Crystal	Space group	Case	Theory	Remark	Result
triclinic CuCo2As2O8	P-1	-	HSEsol	-	theoretical HOMO-LUMO gap 2.605 eV; maximum local spin moment 2.663 μB
tetragonal TiVIn	I4mm	-	HSE	-	theoretical bandgap energy 0.00 eV
orthorhombic CrCoP(001) surface	Pnma	9.9 Å thick film	r²SCAN	doubtful	E_surf 2.08 J/m²
Hf3Ir2Au3	P-62m	-	HSE12s	doubtful	density of states within about 0.4 eV of the Fermi energy 0.376 states/eV per atom